DFT results

## amorphous SiO2 with 4.1 OH per nm², etch step (*O)SiF3 + COF2(g) → *OCOF + SiF4(g) (COF2 breaking the last Si-O back bond; once the site has reacted with 2 HF), at the Si that starts bonded to F at 1.56, F at 1.57, F at 1.57 and O at 1.60 Å, whose 1.60 Å bond breaks, 1.45 nm² cell
HSE06-D3(BJ)//r2SCAN+rVV10 with a CCSD(T) cluster correction results
remark: r2SCAN+rVV10 missed its lab check on barriers; one patch of a glass that a learned potential made; one site of one small amorphous model; the surface is metastable, as it has a lower form
Ea (from the adsorbed state): 1.99 eV
saddle-point energy relative to the separated-reactant asymptote: 1.59 eV
ΔE‡_rev (adsorbed products → TS): 2.05 eV
ΔE_overall (maximum of later-state minus earlier-state energy, incl. desorption): 1.99 eV

## Si(100)-(2×1) slab fully Br-capped at the dimers, one Br per dimer atom, etch step (*Si)2SiBr2 + HBr(g) → (*Si)SiBr3 + *SiH (HBr breaking the Si-Si back bond; once the site has reacted with 1 HBr), 1.18 nm² slab cell
r2SCAN+rVV10 results
remark: this method missed its lab check on barriers; a lower path may exist; includes the strain of a crowded layer
Ea from the adsorbed state: 1.87 eV
saddle-point energy relative to the separated reactants: 1.63 eV
reverse barrier: 1.87 eV
overall barrier (largest rise from any state to a later one): 1.87 eV

## β-Si3N4(0001) surface with 6.0 NH2 and 6.0 NH groups per nm², etch step (*N)2(*NH)SiF + HF(g) → (*N)(*NH)SiF2 + *NH (HF breaking the Si-N back bond (to *N), with a neighbouring group of the surface as the proton's relay), 1.50 nm² slab cell
ωB97M-V//r2SCAN+rVV10 with a CCSD(T) cluster correction results
remark: r2SCAN+rVV10 missed its lab check on barriers
Ea from the adsorbed state: 2.35 eV
saddle-point energy relative to the separated reactants: 1.72 eV
reverse barrier: 1.60 eV

## amorphous HfO2 network, reaction Hf-O + NH3 → Hf-NH2 + H-O of one molecule with one Hf-O bond, a single bond of length 3.55 Å selected for low TS energy, target Hf bound to 6 O, departing O bound to 3 Hf at 85°, 95° and 126° from the bond
rev-vdW-DF2 on r2SCAN+rVV10 geometries results
remark: barely checked against measurements; a learned potential made the glass; other bonds change too; probably about 0.2 eV too low, to judge by coupled cluster on molecules; the search is unsure in glasses with a metal; the attacked bond doesn't fully break
activation energy Ea from the lowest-energy pre-reaction state at the bond: 0.30 eV